Computed values

MACE-MPA-0 (machine-learned potential) gives a neutral Ti-on-Pt antisite (site 1 of 2) in TiPt3Te8 [P-3m1] (36-atom cell, from the pure elements) (remark: doubtful: it includes the strain energy of another functional's geometry) a formation energy E_f of 0.07 eV.
GGA-PBEsol predicts that a neutral S vacancy in LiTlSSe [I212121] (32-atom cell, from the pure elements) has a formation energy E_f of 1.32 eV.
GGA-PBEsol predicts that Cu_Ir in monoclinic Zr3Ir intermetallic [C2] (1 in 8) has an energy of substitution of 1.87 eV.
HSE gives a free-standing 2D crystal of titanium tin platinum selenide (TiSnPt2Se8) an EA of 4.60 eV.
r²SCAN gives gamma-Nb4N3 [I4/mmm] a N(E) within ~0.4 eV of EF of 0.373 states/eV per atom.
HISS predicts that the (10-10) surface plane of trigonal molybdenum chromium ruthenium nitride (Mo2CrRuN4) [P-3m1] (4.9 Å film) has a calculated energy gap of 0.00 eV.
r²SCAN gives the (11-20) surface plane of rhombohedral Pt2NiAg intermetallic [R-3m] (4.1 Å film) a N(E) within ~0.2 eV of EF of 0.596 states/eV per atom, a spin polarization ratio near the Fermi energy of -44.46 % and a largest on-site spin moment of 1.111 μB.
r²SCAN predicts that rhombohedral AlO3Sb [R3m] has an average volume per atom of 11.3 Å³/atom.
r2SCAN+rVV10 gives In_Zn (site 2 of 3) in trigonal Cd3Se2Te4Zn3 [P3m1] (1 in 9) (remark: doubtful: it includes the strain energy of another functional's geometry) an energy of substitution of 1.02 eV.
GGA-PBEsol gives cubic strontium tantalum oxide (Sr15TaO16) [Im-3m] (remark: doubtful) a largest on-site spin moment of 0.089 μB.
r2SCAN+D4+SOC predicts that monoclinic Ga2In4P5Sb [C2/m] has a N(E) within ~0.4 eV of EF of 0.407 states/eV per atom.
LAK predicts that the (10-10) surface plane of trigonal scandium silver selenide (ScAgSe2) [P-3m1] (13.4 Å film) has a valence band maximum below the vacuum level of 5.73 eV.
MACE-MPA-0 (machine-learned potential) gives Fe substituting for V in TiV2Si6 [C222] (1 in 8) an energy of substitution of 1.16 eV.
vdW-DF3-opt2 gives the (11-20) surface plane of rhombohedral scandium indium aluminum nitride (ScIn2AlN4) [R3m] (6.3 Å film) (remark: doubtful: it includes the strain energy of another functional's geometry) a surface energy per unit area of 1.97 J m-2.
GGA-PBEsol predicts that a neutral C vacancy in Ti4AuC2As [P-6m2] (32-atom cell, from the pure elements) has a formation energy E_f of 2.66 eV.
LDA predicts that the (110) surface plane of monoclinic iron chromium selenide (FeCr2Se4) [C2/m] (6.8 Å film) has a magnetization M of 1.01 μB/atom.